Simulation summary

[PBEsol] Si: the Si(001) surface with 2 O and 4 H added, and 2 Si removed, structure d40ba4: energy from the start = -5.05 eV
[PBEsol] HfO2: monoclinic HfO2 with 1 F and 2 H added, and 1 O removed, in charge state +1, structure f687ed: energy from the start = -1.09 eV
[PBEsol] GaN: GaN with 2 N and 2 H added, in charge state +2, structure ad631c: energy from the start = -0.29 eV
[PBEsol] SiC: 4H-SiC with 4 C added and 1 Si removed, in charge state −2, structure 6bf334: energy from the start = -8.33 eV
[DFT-r2SCAN] Al2O3: α-Al2O3 with 1 Ga and 1 O added, and 1 Al removed, structure 37a1af: energy from the start = -0.19 eV
[PBEsol] SiO2: α-quartz with 2 C, 1 O and 2 H added, structure edc1cc: energy from the start = -0.58 eV